ωB97M-V//r2SCAN+rVV10 predicts that HCl adsorbed on Si(111) with monolayer OH termination of the top Si atoms (coverage 0.87 per nm², intact) (remark: not checked against measurements; partly dissociated, with a bond stretched by over 18%; an idealized termination) has an E_ads (negative for stable adsorption) of -0.38 eV.
HSE06-D3//r2SCAN+rVV10 gives TiI₄ adsorbate on a fluorinated α-Al₂O₃(0001) slab, 15.3 bridging F atoms/nm² (coverage 0.73 per nm², intact) (remark: not checked against measurements) an E_ads (negative for stable adsorption) of -0.78 eV.
RPBE-D3//r2SCAN+rVV10 predicts that AsH3 adsorbed on α-cristobalite SiO2(101) with 4.9 single silanols per nm² (coverage 0.61 per nm², intact) (remark: the same calculation in r2SCAN+rVV10 missed its lab check) has an E_ads (negative for stable adsorption) of -0.26 eV.
rev-vdW-DF2//r2SCAN+rVV10 predicts that CF₄ on hydroxylated m-HfO₂(-111) (2.3 terminal OH, 2.3 bridging OH, 2.3 H₂O per nm²) (coverage 0.76 per nm², intact) (remark: not checked against measurements) has an E_ads (negative for stable adsorption) of -0.19 eV.
vdW-DF2 predicts that SiH2(NEt2)2 adsorbed on TiN(111), with a full layer of O in the places of the next N, and H on one O in three (coverage 0.62 per nm², intact) (remark: not checked against measurements; an idealized termination; at best metastable, as a reacted form is lower in r2SCAN+rVV10) has an E_ads (negative for stable adsorption) of -0.90 eV.
rev-vdW-DF2 gives CHF3 adsorbed on Mo(110), with half a layer of O in threefold hollows (2×1) (coverage 0.89 per nm², intact) (remark: not checked against measurements) an E_ads (negative for stable adsorption) of -0.26 eV.
r2SCAN+rVV10//rev-vdW-DF2 predicts that CH₃CH₂CH₃ on Si-terminated HfSi(210) (b < c < a setting) (remark: the same calculation in rev-vdW-DF2 missed its lab check) has an adsorption energy (negative values indicate binding) of -0.55 eV and an E_f (vs. CH₄(g), H₂(g)) of 0.96 eV.
vdW-DF2 gives tricarbonyl(1,3-cyclohexadiene)ruthenium adsorbed on bare β-Mo2N(001) (coverage 0.69 per nm², intact) (remark: the same calculation in r2SCAN+rVV10 missed its lab check; the surface is metastable, as it has a lower form; at best metastable, as a reacted form is lower in r2SCAN+rVV10) an E_ads (negative for stable adsorption) of -1.78 eV.
vdW-DF2 predicts that BMe3 adsorbed on bare Co(0001) (coverage 1.19 per nm², intact) (remark: the same calculation in r2SCAN+rVV10 missed its lab check) has an E_ads (negative for stable adsorption) of -0.34 eV.
RPBE-D3//r2SCAN+rVV10 predicts that AlMe2Cl adsorbed on amorphous Ta2O5 with 4.7 OH per nm² (coverage 0.79 per nm², intact) (remark: not checked against measurements; one small patch, and a learned potential made the glass; counts from the monomer, though the vapour can be largely dimers; the surface is metastable, as it has a lower form) has an E_ads (negative for stable adsorption) of -1.86 eV.
r2SCAN+rVV10//rev-vdW-DF2 predicts that Ru(C2H5)Cp(CO)2 adsorbed on Ru(10-15) precovered with 8.9 NH per nm² (1.69 nm² cell) (remark: the same calculation in rev-vdW-DF2 missed its lab check on clean surfaces) has an adsorption energy (negative values indicate binding) of -2.05 eV.
ωB97M-V//r2SCAN+rVV10 predicts that AlCl₃ on the Ge(100)-(2×1):Cl surface, one Cl on every dimer atom (coverage 0.78 per nm², intact) (remark: not checked against measurements; counts from the monomer, though the vapour can be largely dimers) has an E_ads (negative for stable adsorption) of -1.05 eV.
HSE06-D3//r2SCAN+rVV10 gives B2H6 adsorbed on β-Si3N4(0001) with 6.0 NH2 and 6.0 NH per nm² (coverage 0.67 per nm², intact) (remark: not checked against measurements) an E_ads (negative for stable adsorption) of -0.35 eV.
vdW-DF2 gives HCl/Rh(111), clean surface (coverage 1.01 per nm², intact) (remark: the same calculation in r2SCAN+rVV10 missed its lab check; at best metastable, as a reacted form is lower in r2SCAN+rVV10) an E_ads (negative for stable adsorption) of -0.20 eV.
ωB97M-V//r2SCAN+rVV10 gives SiH(NMe2)3 adsorbed on fluorinated monoclinic ZrO2(-111), with 18.0 F per nm² (coverage 0.75 per nm², intact) (remark: not checked against measurements; the surface is metastable, as it has a lower form) an E_ads (negative for stable adsorption) of -0.96 eV.
rev-vdW-DF2 gives SiH₃/W(110), clean surface (coverage 0.88 per nm², intact) (remark: the same calculation in r2SCAN+rVV10 missed its lab check; partly dissociated, with a bond stretched by over 18%) an E_ads (negative for stable adsorption) of -3.99 eV.
r2SCAN+rVV10 predicts that ClF₃/fluorinated rutile-TiO₂(110) (F_t 5.2 nm⁻², F_br 5.2 nm⁻²) (coverage 0.87 per nm², intact) (remark: not checked against measurements; depends on the slab's thickness; the surface is metastable, as it has a lower form) has an E_ads (negative for stable adsorption) of -0.32 eV.